Calculated properties

| formula | functional | remark | result |
|---|---|---|---|
| B monomer on Ru(10$\bar{1}$0) | DFT (PBEsol) | - | distance to the nearest Ru atom (at the easiest hop's saddle) 1.95 Å; height above the clean surface's outermost atom (at the easiest hop's saddle) 0.98 Å; Bader charge (at the easiest hop's saddle) 0.06 e; magnitude of its Hirshfeld spin moment (at the easiest hop's saddle) 0.00 μB |
| W on Cu(111)-supported pseudomorphic bilayer Ru (one adatom) | DFT (PBEsol) | the adatom is partly embedded, or the surface buckles under it; probably depends on the cell's size; the added element's arrangement is assumed | distance to the nearest Ru atom (at its lowest site) 2.42 Å; height above the clean surface's outermost atom (at its lowest site) 1.81 Å; Bader charge (at its lowest site) 0.52 e; magnitude of its Hirshfeld spin moment (at its lowest site) 0.00 μB |